Computed values

When a vacancy of O next to a vacancy of Sn in rutile SnO2 (space group P42/mnm) is calculated with HSE06 (remark: the host may rearrange around v_O–v_Sn(+1); v_O–v_Sn can rearrange into a lower defect; v_Sn(0) can rearrange into a lower defect; the host may rearrange around v_Sn(0); v_Sn can rearrange into a lower defect), the complex binding energy (Fermi level in the middle of the gap, positive means attraction) is 2.54 eV.
We ran r2SCAN on a La atom occupying a Zr lattice site neighboring an Y atom occupying a Hf lattice site in monoclinic ordered Hf₀.₅Zr₀.₅O₂ (space group Pc, No. 7) (an ordered alloy) (remark: the host may rearrange around La_Zr–Y_Hf(+1); the host may rearrange around La_Zr(+1)) and found that its complex binding energy ((La_Zr-Y_Hf)• formed from La_Zr• + Y_Hf×, positive means attraction) is 0.38 eV.
When a P atom occupying a Ge lattice site neighboring a Si atom occupying a Ge lattice site in alpha-quartz GeO₂ (space group P3₁21, No. 152) is calculated with HSE06, the complex binding energy (Fermi level at the host's own trapped hole's level, positive means attraction) is -0.05 eV, the complex binding energy (Fermi level in the middle of the gap, positive means attraction) is -0.05 eV and the complex binding energy (neutral defects, positive means attraction) is -0.05 eV.
We ran HSE06 on a Ga atom occupying a Zn lattice site neighboring the O vacancy in O1 Zn1 and found that its complex binding energy (Fermi level at the valence band maximum, positive means attraction) is -1.14 eV, its complex binding energy (Fermi level in the middle of the gap, positive means attraction) is -1.14 eV, its complex binding energy (Fermi level at the conduction band minimum, positive means attraction) is -0.41 eV and its complex binding energy (neutral defects, positive means attraction) is -0.41 eV.